Computed values

With transition-state theory on r2SCAN+rVV10, we obtain for MoCl5 adsorbed on a full inhibitor layer of HCOOH (bound by HCOOH → CHO2* + ½ H2; 7.4 per nm²), less one molecule per cell, on bare W(110) (1.48 nm² cell, gas at 10 Pa) (remark: not checked against measurements; with estimated vibrations) a base-10 logarithm of the equilibrium fractional coverage of the intact adsorbate at 400 °C, without reactions of 0.0. Calculations on bis(dimethylamino)dimethylsilane adsorbed on pristine Ru(0001) (1.01 nm² supercell, gas pressure 10 Pa) with transition-state theory on optB88-vdW//r2SCAN+rVV10 (remark: not checked against measurements) yield a base-10 logarithm of the equilibrium fractional coverage of the intact adsorbate at 250 °C, without reactions of -0.8. Calculations on tetrakis(dimethylamido)molybdenum adsorbed on a full inhibitor layer of acetylacetone (enol) (bound by Hacac → C5H7O2* + ½ H2; 3.4 per nm²) on bare TiN(100) surface (1.78 nm² supercell, gas pressure 10 Pa) with transition-state theory on optB88-vdW//r2SCAN+rVV10 (remark: not checked against measurements; its electronic state is in doubt; with estimated vibrations) yield a base-10 logarithm of the equilibrium fractional coverage of the intact adsorbate at 250 °C, without reactions of -8.4. Calculations on tricarbonyl(trimethylenemethane)ruthenium adsorbed on a full inhibitor layer of acetic acid (bound by AcOH → C2H3O* + O* + ½ H2; 3.9 per nm²) on pristine Mo(110) (1.54 nm² supercell, gas pressure 10 Pa) with transition-state theory on optB88-vdW//r2SCAN+rVV10 (remark: not checked against measurements; the inhibitors move aside, over an unknown barrier; with estimated vibrations) yield a base-10 logarithm of the equilibrium fractional coverage of the intact adsorbate at 250 °C, without reactions of -8.4. Calculations on HfCl4 adsorbed on a full inhibitor layer of acetic acid (bound by AcOH + NH2* → C2H3O2* + NH3; 4.3 per nm²), less one molecule per cell, on amorphous Si3N4 with 4.3 NH2 and 4.3 NH per nm² (1.16 nm² cell, gas at 10 Pa) with transition-state theory on r2SCAN+rVV10 (remark: not checked against measurements; one patch of a glass that a learned potential made; the slab has a lower form; with estimated vibrations) yield a base-10 logarithm of the equilibrium fractional coverage of the intact adsorbate at 250 °C, without reactions of 0.0. Calculations on H2 adsorbed on dimerized Si(100)-(2×1) surface saturated with one H atom per dimer atom (1.18 nm² supercell, gas pressure 10 Pa) with transition-state theory on rev-vdW-DF2//r2SCAN+rVV10 (remark: not checked against measurements) yield a base-10 logarithm of the equilibrium fractional coverage of the intact adsorbate at 250 °C, without reactions of -7.5. With transition-state theory on HSE06-D3(BJ)//r2SCAN+rVV10, we obtain for MoOCl4 adsorbed on a full inhibitor layer of acetylacetone (enol) (bound by Hacac + OH* → C5H7O2* + H2O; 3.6 per nm²), less one molecule per cell, on a-Al2O3 slab with 7.2 surface OH per nm² (1.11 nm² supercell, gas pressure 10 Pa) (remark: not checked against measurements; a better pose may have been missed; its electronic state is in doubt; one patch of a glass that a learned potential made; the slab has a lower form; with estimated vibrations) a base-10 logarithm of the equilibrium fractional coverage of the intact adsorbate at 400 °C, without reactions of -8.2. With transition-state theory on ωB97M-V//r2SCAN+rVV10, we obtain for trimethoxy(propyl)silane adsorbed on methylated amorphous SiO2 (a model of SiOCH), with 2.8 Si-CH3 and 1.4 OH per nm² (1.45 nm² cell, gas at 10 Pa) (remark: not checked against measurements; one patch of a glass that a learned potential made; the slab may have a lower form) a base-10 logarithm of the equilibrium fractional coverage of the intact adsorbate at 250 °C, without reactions of -6.3. With transition-state theory on r2SCAN+rVV10, we obtain for benzoic acid adsorbed on pristine Cu(111) (0.88 nm² supercell, gas pressure 10 Pa) a base-10 logarithm of the equilibrium fractional coverage of the intact adsorbate at 250 °C, without reactions of -3.9. Calculations on (cyclopentadienyl)tris(dimethylamido)hafnium adsorbed on a full inhibitor layer of methanethiol (bound by MeSH + OH* → CH3S* + H2O; 3.3 per nm²) on amorphous HfO2 with 6.7 OH per nm² (1.19 nm² cell, gas at 10 Pa) with transition-state theory on optB88-vdW//r2SCAN+rVV10 (remark: not checked against measurements; one patch of a glass that a learned potential made; with estimated vibrations) yield a base-10 logarithm of the equilibrium fractional coverage of the intact adsorbate at 250 °C, without reactions of -4.0. With transition-state theory on rev-vdW-DF2//r2SCAN+rVV10, we obtain for tricarbonyl(trimethylenemethane)ruthenium adsorbed on a full inhibitor layer of ethanol (bound by EtOH + OH* → C2H5O* + H2O; 4.7 per nm²) on a-Ta2O5 slab with 4.7 surface OH per nm² (1.27 nm² supercell, gas pressure 10 Pa) (remark: not checked against measurements; one patch of a glass that a learned potential made; the slab has a lower form; with estimated vibrations) a base-10 logarithm of the equilibrium fractional coverage of the intact adsorbate at 250 °C, without reactions of -10.5. With transition-state theory on optB88-vdW//r2SCAN+rVV10, we obtain for HfCl4 adsorbed on a full inhibitor layer of butanal (bound by butanal → C4H7O* + ½ H2; 6.1 per nm²), less one molecule per cell, on pristine Co(0001) (1.47 nm² supercell, gas pressure 10 Pa) (remark: not checked against measurements; the reference layer relaxed to a lower form; with estimated vibrations) a base-10 logarithm of the equilibrium fractional coverage of the intact adsorbate at 250 °C, without reactions of -10.4. Calculations on tetrakis(dimethylamido)hafnium adsorbed on a full inhibitor layer of butylphosphonic acid (bound by BuPO3H2 + OH* → PC4H10O3* + H2O; 5.6 per nm²), less one molecule per cell, on Cu2O(100) with 5.6×10¹⁴ cm⁻² bridging OH (copper native oxide model) (1.43 nm² supercell, gas pressure 10 Pa) with transition-state theory on rev-vdW-DF2//r2SCAN+rVV10 (remark: not checked against measurements; the reference layer relaxed to a lower form; with estimated vibrations) yield a base-10 logarithm of the equilibrium fractional coverage of the intact adsorbate at 250 °C, without reactions of -10.0. Calculations on HfCl4 adsorbed on a full inhibitor layer of ethanol (bound by EtOH + OH* → C2H5O* + H2O; 4.1 per nm²), less one molecule per cell, on a-TiO2 slab with 4.1 surface OH per nm² (1.46 nm² supercell, gas pressure 10 Pa) with transition-state theory on r2SCAN+rVV10 (remark: not checked against measurements; one patch of a glass that a learned potential made; with estimated vibrations) yield a base-10 logarithm of the equilibrium fractional coverage of the intact adsorbate at 250 °C, without reactions of 0.0.